Within r²SCAN, CaAl2Te4 (Cccm) is found to have a lowest optical phonon at the zone centre (negative if imaginary) of 28.84 cm⁻¹, a mean lattice thermal conductivity at 300 K of 1.163 W/(m K) and a mean lattice thermal conductivity at 300 K with a single isotope of each element of 1.171 W/(m K).
Within LDA, C5Si3 (Amm2) is found to have a volume of 9.4 Å³/atom.
Sc3Tl2InTe6 (C2/m) was studied in HSE06, where its volume equals 31.6 Å³/atom.
TiMoPt6 (P4/mmm) was studied in PBEsol+DMFT, where its calculated band gap equals 0.00 eV.
Within MACE-MPA-0 (machine-learned potential), Sr3La4O9 (R32) is found to have a shear modulus (Hill average) of 30.45 GPa, a Young's modulus (Hill average) of 82.07 GPa, an elastic constant C11 of 145.4 GPa, an elastic constant C12 of 83.81 GPa, an elastic constant C13 of 49.04 GPa and an elastic constant C33 of 154.5 GPa.
Within PBEsol, La2NiZn (R3m) is found to have a lowest optical phonon at the zone centre (negative if imaginary) of 95.06 cm⁻¹.
TaNb3C2N2 (P3m1) was studied in PBEsol, where its lowest optical phonon at the zone centre (negative if imaginary) equals 100.7 cm⁻¹, its resistivity from phonons at 300 K (in the basal plane) equals 19.79 μΩ cm, its resistivity from phonons at 300 K (along c) equals 54.03 μΩ cm, its electron-phonon coupling constant λ equals 0.431 and its electrons' mean free path at 300 K equals 4.997 nm.
Within PBEsol, Ge2SeS2 (Cc) is found to have a static permittivity of 9.7.